## Al$_2$La$_4$O$_9$ in P2$_1$/c
HSE06 hybrid DFT results
theoretical smallest direct gap: 5.77 eV
theoretical electronic band gap E$_g$ with SOC included: 5.74 eV
crystallographic density D$_x$: 5.30 g/cm^3
energy above the lowest-energy combination of other phases: -7 meV/atom

## Ta$_2$ThO$_7$ in Imma
HSE06 hybrid DFT results
theoretical smallest direct gap: 3.97 eV

## Ga2SiO5 in I41/amd
HSE06 hybrid DFT results
theoretical smallest direct gap: 5.78 eV

## Zn2Fe7O12 in I41/amd
r2SCAN+U results
theoretical smallest direct gap: 1.83 eV

## HAsO$_3$ (arsenenic acid) in P2$_1$/c
HSE06 hybrid DFT results
theoretical smallest direct gap: 5.52 eV
crystallographic density D$_x$: 2.72 g/cm^3
energy above the lowest-energy combination of other phases: 50 meV/atom

## Sr2InOsO6 in P21/c
HSE06 hybrid DFT results
theoretical smallest direct gap: 2.57 eV

## RbSm2CuS4 in Cmcm
HSE06 hybrid DFT results
remark: 4f levels left out
theoretical smallest direct gap: 2.05 eV

## MgCu$_2$GeTe$_4$ in I$\bar{4}$2m
HSE06 hybrid DFT results
theoretical smallest direct gap: 0.94 eV
theoretical electronic band gap E$_g$ with SOC included: 0.66 eV